{"compound": "CuInS2", "space_group": "P63/mmc", "method": "DFT-PBE", "remark": "doubtful", "orientationally averaged effective hole mass (harmonic average) [m0]": 0.792, "experimental value": "CuInS2 (roquesite, I-42d): hole mass = 1.3 m_e (Hall effect)"}
{"compound": "Na2MnCl4", "space_group": "Pbam, no. 55", "method": "DFT-r2SCAN", "magnetization M [Bohr magnetons per atom]": 0.7}
{"compound": "ordered GaP0.5As0.5", "space_group": "P3m1, no. 156", "system": "under 3 GPa", "method": "GFN1-xTB (tight binding)", "minimum optical phonon frequency ω_min at the Γ point (imaginary modes negative) [1/cm]": 54.32}
{"compound": "MnAgBr2", "space_group": "R3m, no. 160", "method": "DFT-PBEsol", "magnetization M [Bohr magnetons per atom]": 1.1}